Simulation summary

| compound | space group | case | method | remark | result |
|---|---|---|---|---|---|
| TaSi₆C₇ | R3m | - | r²SCAN | doubtful: the average over energy may be far from the value at the Fermi level itself, and can even change the other way | density of states within about 0.4 eV of the Fermi energy 0.136 states/eV per atom |
| Ti₂Sb₂TeSe | Imm2 | - | SCAN+rVV10 | - | density of states within about 0.4 eV of the Fermi energy 0.295 states/eV per atom |
| GaPt₄Ca₂Si₃ | C222 | indium substituting for silicon (5-fold site), 1/9 substitution | rev-vdW-DF2 | - | density of states within about 0.4 eV of the Fermi energy 0.427 states/eV per atom |
| PbAgCs₂Cl₆ | I4/m | sulfur substituting for chlorine (site 1 of 2), 1/18 substitution | HSE06 | - | density of states within about 0.4 eV of the Fermi energy 0.182 states/eV per atom |
| Ru₂Sm₂O₇ | Fd3̄m | - | PBEsol | - | density of states within about 0.4 eV of the Fermi energy 1.544 states/eV per atom; spin polarization near the Fermi level 67.56 %; maximum site-projected spin moment 4.984 μB |
| W₂NbTa | F4̄3m | lead substituting for niobium, 1/8 substitution | r²SCAN+SOC | doubtful | density of states within about 0.4 eV of the Fermi energy 0.683 states/eV per atom |
| AlAu₃Ba₄ | Pmm2 | neutral aluminum-site vacancy, 32-atom supercell | HSE06 | - | density of states within about 0.4 eV of the Fermi energy 0.674 states/eV per atom |
| NbRb₂Cl₆ | Fm3̄m | antimony substituting for niobium, 1/4 substitution | PBEsol | doubtful: the average over energy may be far from the value at the Fermi level itself, and can even change the other way | density of states within about 0.4 eV of the Fermi energy 0.614 states/eV per atom |
| Zr₄HfSe₇Te₃ | P3m1 | - | r²SCAN+D3(BJ)+SOC | - | density of states within about 0.4 eV of the Fermi energy 0.209 states/eV per atom |
| Sr2CaAl9 | R-3m | neutral Al vacancy (site 3 of 3), 48-atom cell | r²SCAN | - | density of states within about 0.4 eV of the Fermi energy 0.382 states/eV per atom |
| RuTa₃ | P4/mmm | - | optB86b-vdW | - | density of states within about 0.4 eV of the Fermi energy 0.568 states/eV per atom |
| RhNb | Pmma | silver substituting for rhodium (site 1 of 2), 1/12 substitution | r²SCAN | - | density of states within about 0.4 eV of the Fermi energy 0.837 states/eV per atom |
| MnCo2CuN | P2/m | Zn substituting for Cu, 1 in 6 | r²SCAN | - | density of states within about 0.4 eV of the Fermi energy 0.541 states/eV per atom; spin polarization near the Fermi level -51.99 %; net spin magnetisation per cell 38.86 μB; maximum site-projected spin moment 3.243 μB |
| TiTa2Nb3C3 | R3 | neutral Ti vacancy, 36-atom cell | r²SCAN | - | density of states within about 0.4 eV of the Fermi energy 0.528 states/eV per atom |
| CaPtPdGa2 | I-4m2 | neutral Pd vacancy, 25-atom cell | HSE06 | - | density of states within about 0.4 eV of the Fermi energy 0.366 states/eV per atom |
| VNiP | P-62m | Ag substituting for Ni, 1 in 9 | HSE06 | doubtful: the average over energy may be far from the value at the Fermi level itself, and can even change the other way | density of states within about 0.4 eV of the Fermi energy 0.358 states/eV per atom |
| VSi2 | Fddd | - | WC | doubtful: the cell's symmetry or starting geometry may have kept it from a lower structure | density of states within about 0.4 eV of the Fermi energy 0.509 states/eV per atom |
| RuW₃Ta₄ | Pmmm | - | MVS | - | density of states within about 0.4 eV of the Fermi energy 0.482 states/eV per atom |
| GaFeMn₂ | P4/mmm | neutral helium at an interstitial site, 32-atom supercell | PBEsol | - | density of states within about 0.4 eV of the Fermi energy 0.853 states/eV per atom; spin polarization near the Fermi level 14.04 %; net spin magnetisation per cell 44.19 μB; maximum site-projected spin moment 1.905 μB |
| AgAu₉Mg₂ | P4/mmm | - | LDA | - | density of states within about 0.4 eV of the Fermi energy 0.292 states/eV per atom |
| Co₃MnHf₂ | R3̄m | - | LDA | - | density of states within about 0.4 eV of the Fermi energy 1.167 states/eV per atom; spin polarization near the Fermi level 4.61 %; maximum site-projected spin moment 1.679 μB |
| MgRh2NiC | P4/mmm | - | PBEsol | doubtful: the average over energy may be far from the value at the Fermi level itself, and can even change the other way | density of states within about 0.4 eV of the Fermi energy 0.405 states/eV per atom |
| RuW₃ | Pm3̄n | - | HSE06 | - | density of states within about 0.4 eV of the Fermi energy 0.760 states/eV per atom |
| SnIn₃Pt₂Ca₂ | Cm | zirconium substituting for calcium (next to 8 In, 3 Pt and 2 Sn), 1/8 substitution | r²SCAN | - | density of states within about 0.4 eV of the Fermi energy 0.349 states/eV per atom |